First-principles data

formula & space group & system & functional & remark & result \\
\hline
LuYIr6B3C & P-6m2 & - & revPBE & - & density of states within about 0.4 eV of the Fermi level 0.354 states/eV per atom \\
(010)-oriented C54 TiGe$_{2}$ surface & - & 8.5 Å film & vdW-DF2 & doubtful: it includes the strain energy of another functional's geometry & surface energy 0.71 J/m2 \\
Pt3Hg & Pm-3m & Au substituting for Hg, 1 in 8 & DFT-PBEsol & - & substitution energy 0.09 eV \\
Sn$_{2}$TiSSe$_{5}$ & #8 & - & DFT (LDA) & - & computed band gap 0.00 eV \\
Ga$_{2}$In$_{3}$As$_{5}$ & #8 & - & DFT-r2SCAN & - & lattice constant a 7.270 Å; lattice constant b 4.197 Å; lattice constant c 17.35 Å; density 5.440 g/cm³; mean distance to the nearest neighbour 2.529 Å; β of the conventional cell 98.03 ° \\
GaSBr & #59 & neutral V$_\text{Br}$ center, 24-atom cell, from the pure elements & PET-OMat-S+D3(BJ) (machine-learned potential) & - & formation energy 1.88 eV \\
Bi$_{3}$SbTe$_{6}$ & #8 & ultrathin sheet, 2 layers & PBE+D3(BJ) & - & cleavage energy 0.45 J/m2 \\
WMoTe$_{4}$ & #12 & ultrathin sheet, 4 layers & DFT (LDA) & - & electron affinity 4.14 eV \\